{"compound": "Hf2FeCoIr2In2", "space_group": "No. 115", "method": "r2SCAN", "magnitude of ms(Fe) with SOC [μB]": 2.58, "magnitude of ms(Co) with SOC [μB]": 1.61, "total spin magnetic moment with spin-orbit coupling [μB per formula unit]": 0.82}
{"compound": "ordered GaSe0.75S0.25", "space_group": "No. 186", "method": "r2SCAN + spin-orbit coupling", "intrinsic electrical conductivity divided by the relaxation time at 900 K [×10¹⁸ per Ω m s]": 0.00066}